First-principles data

## BiCdO2Cl (Cmcm)
r2SCAN+rVV10, averaged at 300 K results
mean hole effective mass m_h*: 1.46 m_e